DFT results

| formula | space group | theory | spectral extent of optical hyperbolicity [eV] | average interband ε₂ between 800 and 2500 nm |
|---|---|---|---|---|
| LaSnSb2 | P4/nmm | r²SCAN+rVV10 | 0.00 | 35 |
| Cu7Zn2Ga2 | Imm2 | r²SCAN | 0.00 | 41 |
| SrAg₄Al₄ | I4/m | r²SCAN | 0.00 | 33 |
| PtBi₃Te | P2₁/m | r²SCAN+rVV10 | 0.00 | 46 |
| Zr₃Rh₂Au₃ | P6̄2m | r²SCAN | 0.00 | 41 |
| Ba₂MgRh | R3m | r²SCAN+rVV10 | 0.00 | 22 |
| SrMg2Pd3 | P6/mmm | r²SCAN | 0.00 | 23 |
| BaNi₂As₄ | Immm | r²SCAN | 0.00 | 26 |
| Ca₄ZnIn₂ | R3̄m | r²SCAN | 0.00 | 30 |
| Ca₂LaCu₂Al₇ | R3̄m | r²SCAN | 0.00 | 42 |
| Ba₂Zn₄Ga₃Sn | P4̄m2 | r²SCAN | 0.00 | 24 |
| ScPdGa | Pnma | r²SCAN | 0.00 | 28 |
| GdZnGa | P6₃/mmc | r²SCAN | 0.00 | 26 |
| Ca₄Pt₂Ag | R3̄m | r²SCAN | 0.00 | 32 |
| LaCuIn | P6̄2m | r²SCAN | 0.00 | 39 |
| Y₂Pd₃Ga₄ | Cmce | r²SCAN | 0.00 | 52 |
| BaLaPd₂Zn₂ | P3̄m1 | r²SCAN | 0.00 | 31 |
| La₃Pt₂Ga₄ | C2/m | r²SCAN | 0.00 | 39 |
| Au4SnBi2Sb | I4/mmm | r²SCAN+rVV10 | 0.00 | 45 |
| NiRuGe | Cm | r²SCAN | 0.00 | 47 |
| BaMgAu₄Sn₂ | R3̄m | r²SCAN | 0.00 | 53 |
| Sr₂Pt₄GaSi₃ | P4̄m2 | r²SCAN | 0.00 | 40 |
| DyNiSb₂ | P4/nmm | r²SCAN | 0.00 | 38 |
| Sr₂Ir₃PtSb₄ | P4̄m2 | r²SCAN | 0.00 | 32 |